formula; symmetry; functional; formation enthalpy [eV/atom]
Ca2Ag8ZnHg; P-6m2; HSE; -0.17